First-principles data

With DFT-HSE06, we obtain for CsIn(TeO3)BrCl (space group P-1) a calculated band gap of 4.6 eV.
With DFT (LDA), we obtain for TlSb2O6 (space group P-31m, No. 162) a calculated band gap of 0.0 eV.